LDA predicts that InGaAlP3 (010) (Imm2) (7.9 Å thick) has an electron affinity of 4.44 eV.

PBE+D3(BJ) predicts that CuAgBr2 (11-20) (R3m) (8.1 Å thick) has an electron affinity of 4.26 eV.